aqueous In-As scission with OH⁻ as the etching species (In(OH)2(H2O)-AsH2 cluster for InAs), hydrolysis in 1 M etchant with 4 extra explicit solvent waters by ωB97M-V/SMD//B3LYP-D4 (remark: this method missed its lab check; the change with temperature is unreliable; the metal has fewer neighbors than in many solids, so may react far more easily than its film; the metal may hold too few waters; ωB97M-V's barriers on metals are below measured ones) => Gibbs energy of activation at 80 °C taken as the largest increase from the reactants or any preceding minimum 109.8 kJ mol⁻¹, base-10 logarithm of the per-bond Eyring rate in s⁻¹ at 80 °C and an etchant concentration of 1 mol L⁻¹ -3.4
aqueous-phase scission of the Si-C linkage by H3PO4 in the Si(OSiH3)(OH)2-CH3 cluster representing a low-κ SiCOH dielectric, 3 additional explicit water molecules, 1 M etchant, direct pathway without adduct formation by ωB97M-V/SMD//B3LYP-D4 (remark: this method missed its lab check; the change with temperature is unreliable; a lower path may exist) => Gibbs energy of activation at 80 °C taken as the largest increase from the reactants or any preceding minimum 192.2 kJ mol⁻¹, base-10 logarithm of the per-bond Eyring rate in s⁻¹ at 80 °C and an etchant concentration of 1 mol L⁻¹ -15.6, Gibbs energy of activation at 160 °C taken as the largest increase from the reactants or any preceding minimum 209.2 kJ mol⁻¹, base-10 logarithm of the per-bond Eyring rate in s⁻¹ at 160 °C and an etchant concentration of 1 mol L⁻¹ -12.3
the aqueous cleavage of the Si-H bond of Si(SiH3)3-H (a cluster model of silicon) by OH⁻, 1 further explicit water, etchant at 1 mol/L, associative path by ωB97M-V/SMD//B3LYP-D4 (remark: this method missed its lab check; the change with temperature is unreliable; with so few waters the barrier may be far off) => Gibbs energy of activation at 80 °C taken as the largest increase from the reactants or any preceding minimum 57.8 kJ mol⁻¹, base-10 logarithm of the per-bond Eyring rate in s⁻¹ at 80 °C and an etchant concentration of 1 mol L⁻¹ 4.3
reaction of H3PO4 with GaCl2(H2O)–SbH2 (model compound for GaSb) that cleaves the Ga–Sb linkage in aqueous solution, plus 3 explicit H2O, etchant conc. 1 M, route beginning with attachment of the incoming group to the metal by ωB97M-V/SMD//B3LYP-D4 (remark: this method missed its lab check; the change with temperature is unreliable; the metal has fewer neighbors than in many solids, so may react far more easily than its film; the metal may hold too few waters; ωB97M-V's barriers on metals are below measured ones) => Gibbs energy of activation at 80 °C taken as the largest increase from the reactants or any preceding minimum 85.0 kJ mol⁻¹, base-10 logarithm of the per-bond Eyring rate in s⁻¹ at 80 °C and an etchant concentration of 1 mol L⁻¹ 0.3, Gibbs energy of activation at 160 °C taken as the largest increase from the reactants or any preceding minimum 100.9 kJ mol⁻¹, base-10 logarithm of the per-bond Eyring rate in s⁻¹ at 160 °C and an etchant concentration of 1 mol L⁻¹ 0.8